Computed values

When the point defect Co(Si) in 3C-silicon carbide (spin state with total moment 0 μB for defect charge +1 and 1 μB for defect charge 0) is calculated with HSE06 hybrid DFT (remark: a lower electronic state was found; such values missed their lab check), the emission width at 0 K (electron capture at charge +1) is 0.41 eV and the emission width at 0 K (hole capture at charge 0) is 0.42 eV.
When the point defect Bi(Zr) in monoclinic zirconia (space group P21/c) (spin state with total moment 0 μB for defect charge +1 and 1 μB for defect charge 0) is calculated with r2SCAN meta-GGA (remark: one charge is never the lowest (negative U); such values missed their lab check), the emission width at 0 K (electron capture at charge +1) is 0.60 eV.
When Mo on Al's site in wurtzite AlN (space group P63mc) (net spin 4 μB at charge -1 and 5 μB at charge -2) is calculated with HISS (remark: such values missed their lab check), the emission width at 0 K (hole capture at charge -2) is 0.47 eV.
When As on O's site in α-Al2O3 (space group R-3c) (net spin 0 μB at charge +3 and 1 μB at charge +2, in a metastable form at charge +2) is calculated with HSE06 hybrid DFT (remark: it has rearranged away from the named sites; one charge is never the lowest (negative U); such values missed their lab check), the emission width at 0 K (electron capture at charge +3) is 0.67 eV and the emission width at 0 K (hole capture at charge +2) is 0.69 eV.
We ran HSE06 hybrid DFT on C on O's site next to Si on Hf's site in monoclinic HfO2 (space group P21/c) (on the O site with 4 Hf neighbours at a mean 2.20 Å, net spin 0 μB at charge +2 and 1 μB at charge +1, in a metastable form at charge +2) (remark: it has rearranged away from the named sites; one charge is never the lowest (negative U); the host also self-traps holes; such values missed their lab check) and found that its emission width at 0 K (hole capture at charge +1) is 0.54 eV.
We ran r2SCAN meta-GGA on the point defect Ti(Hf) in ordered Hf0.5Zr0.5O2 (space group Pc) (spin state with total moment 0 μB for defect charge 0 and 1 μB for defect charge -1) (remark: the host also self-traps holes; such values missed their lab check) and found that its emission width at 0 K (hole capture at charge -1) is 0.52 eV.
When the point defect Fe(i) in wurtzite gallium nitride (space group P63mc) (spin state with total moment 4 μB for defect charge +2 and 3 μB for defect charge +1) is calculated with HSE06 hybrid DFT (remark: such values missed their lab check), the emission width at 0 K (electron capture at charge +2) is 0.42 eV and the emission width at 0 K (hole capture at charge +1) is 0.38 eV.
When Au on Si's site next to interstitial Li in diamond cubic Si (space group Fd-3m) (net spin 2 μB at charge 0 and 1 μB at charge -1) is calculated with HISS (remark: the spin is unsure; such values missed their lab check), the emission width at 0 K (hole capture at charge -1) is 0.11 eV.
When the point defect Hf(Ga) in zincblende gallium phosphide (spin state with total moment 1 μB for defect charge 0 and 2 μB for defect charge -1) is calculated with DD-r²SCAN (remark: such values missed their lab check), the emission width at 0 K (electron capture at charge 0) is 0.11 eV and the emission width at 0 K (hole capture at charge -1) is 0.11 eV.